formula; functional; remark; BDE(0 K) [eV]
the gas-phase dissociation LaMe2(OH) → LaMe2 + OH; CCSD(T)//ωB97X-D3(BJ); not checked against measurements; 5.33
dissociation of MoOCl4 into MoCl4 and O in the gas phase; PBE0-D3(BJ)//ωB97X-D3(BJ); not checked against measurements; 4.45